Computed values

formula & space group & theory & remark & surface energy per unit area [J/m²] \\
\hline
(0001) TcHg$_7$GeAs$_6$P$_6$ surface & R3, No. 146 & r2SCAN+rVV10 & perhaps lowered by a distortion & 0.35 \\
(21$\bar{3}$0) W$_5$N$_6$ surface & P6$_3$/mcm, No. 193 & r2SCAN+rVV10 & - & 3.36 \\